First-principles data

PBEsol+DMFT run on Fe9Sn2Si [Immm] finished: max. long-lived d moment (PM state) = 2.358 μB, largest unscreened (instantaneous) d-shell local moment = 2.612 μB
PBEsol+DMFT run on CoNi2Pd [#160], +2.4% (0001) biaxial strain finished: max. long-lived d moment (PM state) = 1.346 μB, largest unscreened (instantaneous) d-shell local moment = 1.810 μB, quasiparticle mass enhancement = 2.928
PBEsol+DMFT run on AlCo2Ni [#123], at p = 6 GPa finished: max. long-lived d moment (PM state) = 0.757 μB, largest unscreened (instantaneous) d-shell local moment = 1.553 μB, quasiparticle mass enhancement = 2.131
PBEsol+DMFT run on ScMnPb [P63/mmc] finished: max. long-lived d moment (PM state) = 3.237 μB, largest unscreened (instantaneous) d-shell local moment = 3.434 μB
PBEsol+DMFT run on TiMoGe4 [F222] finished: max. long-lived d moment (PM state) = 0.097 μB, largest unscreened (instantaneous) d-shell local moment = 1.750 μB, quasiparticle mass enhancement = 1.111
PBEsol+DMFT run on V4WZr [#216] finished: max. long-lived d moment (PM state) = 0.228 μB, largest unscreened (instantaneous) d-shell local moment = 1.884 μB, quasiparticle mass enhancement = 1.198
PBEsol+DMFT run on RuSn2 [#140] finished: max. long-lived d moment (PM state) = 0.129 μB, largest unscreened (instantaneous) d-shell local moment = 1.453 μB, quasiparticle mass enhancement = 1.135
PBEsol+DMFT run on CdNi2Si2 [#139] finished: max. long-lived d moment (PM state) = 0.037 μB, largest unscreened (instantaneous) d-shell local moment = 0.952 μB, quasiparticle mass enhancement = 1.117
PBEsol+DMFT run on TiO [P-6m2] finished: max. long-lived d moment (PM state) = 0.041 μB, largest unscreened (instantaneous) d-shell local moment = 1.450 μB
PBEsol+DMFT run on Ni3InSn2 [P6/mmm] finished: max. long-lived d moment (PM state) = 0.032 μB, largest unscreened (instantaneous) d-shell local moment = 0.959 μB, quasiparticle mass enhancement = 1.233
PBEsol+DMFT run on CoNi3Pt2 [#156] finished: max. long-lived d moment (PM state) = 1.405 μB, largest unscreened (instantaneous) d-shell local moment = 1.835 μB, quasiparticle mass enhancement = 2.742
PBEsol+DMFT run on Cr3Si-type Nb3Si finished: max. long-lived d moment (PM state) = 0.155 μB, largest unscreened (instantaneous) d-shell local moment = 1.727 μB, quasiparticle mass enhancement = 1.111
PBEsol+DMFT run on AlNb2Sb3 [#115] finished: max. long-lived d moment (PM state) = 0.078 μB, largest unscreened (instantaneous) d-shell local moment = 1.731 μB, quasiparticle mass enhancement = 1.083
PBEsol+DMFT run on Ni4ZnAl3 [P4/mmm] finished: max. long-lived d moment (PM state) = 0.055 μB, largest unscreened (instantaneous) d-shell local moment = 0.942 μB, quasiparticle mass enhancement = 1.186
PBEsol+DMFT run on Se2Te2TiW [#187], same cell size and shape as NbWSe2Te2 finished: max. long-lived d moment (PM state) = 0.151 μB, largest unscreened (instantaneous) d-shell local moment = 1.608 μB, quasiparticle mass enhancement = 1.099
PBEsol+DMFT run on Rh [Im-3m] finished: max. long-lived d moment (PM state) = 0.297 μB, largest unscreened (instantaneous) d-shell local moment = 1.337 μB, quasiparticle mass enhancement = 1.419
PBEsol+DMFT run on B2 iron monosilicide finished: max. long-lived d moment (PM state) = 0.099 μB, largest unscreened (instantaneous) d-shell local moment = 1.554 μB, quasiparticle mass enhancement = 1.310
PBEsol+DMFT run on GeMoSi [#153] finished: max. long-lived d moment (PM state) = 0.032 μB, largest unscreened (instantaneous) d-shell local moment = 1.699 μB
PBEsol+DMFT run on Al2Rh [#63] finished: max. long-lived d moment (PM state) = 0.024 μB, largest unscreened (instantaneous) d-shell local moment = 1.125 μB, quasiparticle mass enhancement = 1.041
PBEsol+DMFT run on D1a Ni4W, ε_[100] = -2%, uniaxial finished: max. long-lived d moment (PM state) = 0.098 μB, largest unscreened (instantaneous) d-shell local moment = 1.043 μB, quasiparticle mass enhancement = 1.375
PBEsol+DMFT run on Au2NbV [#123], +0.75% (110) biaxial strain finished: max. long-lived d moment (PM state) = 0.865 μB, largest unscreened (instantaneous) d-shell local moment = 2.114 μB, quasiparticle mass enhancement = 1.534
PBEsol+DMFT run on hexagonal iron monogermanide [#191], +1.5% (10-10) biaxial strain finished: max. long-lived d moment (PM state) = 1.422 μB, largest unscreened (instantaneous) d-shell local moment = 2.116 μB, quasiparticle mass enhancement = 3.107
PBEsol+DMFT run on Sr2LaFeO6 [Fm-3m] (remark: not the ground state) finished: max. long-lived d moment (PM state) = 2.925 μB, largest unscreened (instantaneous) d-shell local moment = 3.179 μB
PBEsol+DMFT run on Al6FeMn3 [#38] finished: max. long-lived d moment (PM state) = 1.566 μB, largest unscreened (instantaneous) d-shell local moment = 2.338 μB, quasiparticle mass enhancement = 2.709
PBEsol+DMFT run on Fe4Ga2TaV [#139] finished: max. long-lived d moment (PM state) = 0.160 μB, largest unscreened (instantaneous) d-shell local moment = 1.802 μB, quasiparticle mass enhancement = 1.447
PBEsol+DMFT run on AuNbZn2 [#65] finished: max. long-lived d moment (PM state) = 0.134 μB, largest unscreened (instantaneous) d-shell local moment = 1.767 μB, quasiparticle mass enhancement = 1.097
PBEsol+DMFT run on BiHfNi [#216], -1.5% (110) biaxial strain finished: max. long-lived d moment (PM state) = 0.012 μB, largest unscreened (instantaneous) d-shell local moment = 0.969 μB, quasiparticle mass enhancement = 1.052
PBEsol+DMFT run on Ni3Y2Zn [#166] finished: max. long-lived d moment (PM state) = 0.049 μB, largest unscreened (instantaneous) d-shell local moment = 1.009 μB, quasiparticle mass enhancement = 1.181
PBEsol+DMFT run on CoCuPt2 [#47] finished: max. long-lived d moment (PM state) = 1.423 μB, largest unscreened (instantaneous) d-shell local moment = 1.824 μB, quasiparticle mass enhancement = 2.578
PBEsol+DMFT run on STeTi [#166] finished: max. long-lived d moment (PM state) = 0.107 μB, largest unscreened (instantaneous) d-shell local moment = 1.508 μB, quasiparticle mass enhancement = 1.156
PBEsol+DMFT run on CoFeSn4 [#97] finished: max. long-lived d moment (PM state) = 1.374 μB, largest unscreened (instantaneous) d-shell local moment = 2.102 μB, quasiparticle mass enhancement = 2.624
PBEsol+DMFT run on PtRh3 [#221] finished: max. long-lived d moment (PM state) = 0.158 μB, largest unscreened (instantaneous) d-shell local moment = 1.318 μB, quasiparticle mass enhancement = 1.200